When Hf2Ga2Al (space group Fdd2) is calculated with DFT-r2SCAN, the reflectance (450 nm) is 47 %, the reflectance (550 nm) is 50 %, the reflectance (633 nm) is 52 % and the reflectance (650 nm) is 52 %.

When BaZnSi (space group P63/mmc) is calculated with DFT-r2SCAN, the quadrupole coupling size (Zn) is 33.6 MHz, the highest NQR line (Zn) is 10.1 MHz, the field gradient Vzz (Si) is -1.18 ×10²¹ V/m² and the field gradient's asymmetry (Si) is 0.00.

We ran DFT-r2SCAN on LaInAl$_{3}$ (space group Imma) and found that its bulk modulus is 67 GPa.

When CuSn(BO$_{3}$)$_{2}$ (space group P$\bar{1}$) is calculated with DFT-HSE06, the sizes of the largest moments within atomic spheres (Cu) is 0.80 μB.

When Cs$_{2}$LiAmCl$_{6}$ (space group Fm$\bar{3}$m) is calculated with DFT-HSE06, the calculated least direct gap is 2.98 eV.

When Y2Ni2Sb (space group P4/mbm) is calculated with DFT-r2SCAN, the unscreened plasma energy of free electrons is 3.24 eV, the least unscreened plasma energy over polarisations is 2.72 eV, the lowest plasmon is 14.81 eV, the plasmonic quality −ε1/ε2 at 633 nm is 0.07, the sunlight absorbed by an opaque piece is 43 % and the daylight through a 10 nm film is 25 %.

We ran DFT-r2SCAN on La$_{8}$CoRhAu$_{2}$ (space group P2/m) and found that its mean Bader charge (La) is 1.01 e, its mean Bader charge (Co) is -1.84 e, its mean Bader charge (Rh) is -2.09 e and its mean Bader charge (Au) is -2.09 e.

We ran r²SCAN+U on CoFeF4 (space group P21/c) and found that its formation energy is -2.45 eV per atom.

We ran DFT-r2SCAN on Ca$_{2}$Al (space group I4/mmm) and found that its electrons per atom (filled shells, Al 3p) is 3.0 and its band centre from the Fermi level (filled shells, Al 3p) is -1.36 eV.

When Na2Mn(CO3)(PO4) (space group P21/m) is calculated with r²SCAN+U, the quadrupole coupling size (Mn) is 32.2 MHz, the highest NQR line (Mn) is 9.66 MHz, the field gradient Vzz (C) is 2.93 ×10²¹ V/m², the field gradient's asymmetry (C) is 0.51, the field gradient Vzz (P) is 1.82 ×10²¹ V/m² and the field gradient's asymmetry (P) is 0.05.

We ran DFT-r2SCAN on Rh$_{3}$Zn$_{5}$ (space group Cmmm) and found that its unscreened plasma energy of free electrons is 4.15 eV, its least unscreened plasma energy over polarisations is 3.60 eV, its lowest plasmon is 14.15 eV, its plasmonic quality −ε1/ε2 at 633 nm is 0.15, its sunlight absorbed by an opaque piece is 41 % and its daylight through a 10 nm film is 25 %.

When Ni$_{4}$Au$_{2}$Sn$_{7}$ (space group C2/m) is calculated with DFT-r2SCAN, the plasma frequency is 4.79 eV, the rms Fermi velocity is 7.00 ×10⁵ m/s, the resistivity times mean free path is 15.9 ×10⁻¹⁶ Ω m², the lowest plasma frequency is 3.18 eV, the highest plasma frequency is 5.96 eV and the resistivity times mean free path along best axis is 10.8 ×10⁻¹⁶ Ω m².